First-principles data

1. Ni3SnN in Pm-3m: DFT (r2SCAN) density 8.87 g cm⁻³, energy relative to the most stable decomposition products 103 meV/atom, cohesive energy 4.41 eV per atom, D(E_F) 0.73 per eV per atom
2. MgPO4 in C2/m, no spin: r2SCAN+U density 2.74 g cm⁻³
3. Bi2WO7 in I4mm: r2SCAN+rVV10 density 7.14 g cm⁻³, energy relative to the most stable decomposition products 309 meV/atom, cohesive energy 4.75 eV per atom, D(E_F) 0.08 per eV per atom
4. LaYHfSe5 in Cmc21: r2SCAN+rVV10 density 6.22 g cm⁻³, energy relative to the most stable decomposition products 60 meV/atom, cohesive energy 5.55 eV per atom
5. CaSnN2 in Fdd2: r2SCAN+rVV10 density 5.32 g cm⁻³, cohesive energy 4.46 eV per atom
6. MgInAlO4 in Pnma: DFT (r2SCAN) density 4.73 g cm⁻³, cohesive energy 5.34 eV per atom
7. CuPdO2 in Pmna: r2SCAN+U density 7.23 g cm⁻³, energy relative to the most stable decomposition products -38 meV/atom
8. V3SiC2 in P63/mmc: DFT (r2SCAN) density 5.43 g cm⁻³, energy relative to the most stable decomposition products 63 meV/atom, cohesive energy 6.22 eV per atom, D(E_F) 0.64 per eV per atom
9. In2Ge3Sb2 in Imm2: r2SCAN+rVV10 density 5.60 g cm⁻³, energy relative to the most stable decomposition products 86 meV/atom, cohesive energy 3.32 eV per atom, D(E_F) 0.07 per eV per atom
10. PdGaS3 in P2/c: r2SCAN+rVV10 density 4.40 g cm⁻³, energy relative to the most stable decomposition products 46 meV/atom, cohesive energy 3.90 eV per atom
11. Ga3Bi5 in R3m: r2SCAN+rVV10 density 7.96 g cm⁻³, energy relative to the most stable decomposition products 57 meV/atom, cohesive energy 2.67 eV per atom, D(E_F) 0.11 per eV per atom
12. InS in C2/m: r2SCAN+rVV10 density 4.58 g cm⁻³, cohesive energy 3.49 eV per atom; vs experiment: InS (orthorhombic, Pnnm): density 5.2 g/cm³ (298 K)